Simulation summary

| crystal | space group | system | functional | result |
|---|---|---|---|---|
| Ti₂La₂O₇ | C2/m, monoclinic | at 300 K | r²SCAN | lattice thermal conductivity within one 100 nm grain (a) 4.2 W/(m K); lattice thermal conductivity within one 100 nm grain (b) 2.1 W/(m K); lattice thermal conductivity within one 100 nm grain (c) 2.7 W/(m K) |
| spinel In₂CdO₄ | Fd3̄m, cubic | - | r²SCAN | strongest infrared line 359 cm-1; strongest infrared line's intensity 3446 km/mol; total infrared intensity 4149 km/mol; highest polar longitudinal frequency 564 cm-1 |
| CoSrB | P4/nmm, tetragonal | - | r²SCAN | resistivity at 300 K (a) 15 μΩ cm; resistivity at 300 K (c) 36 μΩ cm |
| NbFeBa₂O₆ | P6₃/mmc, hexagonal | at 300 K | r2SCAN+U | median free path (heat carriers) 31 nm; median speed (heat carriers) 3.0 km/s; median lifetime (heat carriers) 8.0 ps |
| scheelite-type TcKO₄ | I4₁/a, tetragonal | - | r²SCAN | isochoric specific heat at 298 K 0.566 J/(g K) |
| Li2Si3O7 | Pbcm | - | r²SCAN | electron Frohlich coupling 1.86; electron polaron binding 188 meV; electron polaron mass 0.79 m_e; mean longitudinal polar phonon 98 meV |
| Na5Co2S4Br | I4mm | at 300 K | r²SCAN | cubic forces at classical thermal displacements percent of harmonic 26; four phonon percent of heat carrying phonons scattering 13; tunnelling percent of conductivity 15 |
| Nb₇TaLi₈O₂₄ | R3, rhombohedral | holes | HSE06+SOC | Seebeck coefficient at 300 K (doping 1e+18 per cm³) 702 μV/K; Seebeck coefficient at 300 K (doping 1e+19 per cm³) 504 μV/K; Seebeck coefficient at 300 K (doping 1e+20 per cm³) 311 μV/K; Seebeck coefficient at 300 K (doping 1e+21 per cm³) 142 μV/K |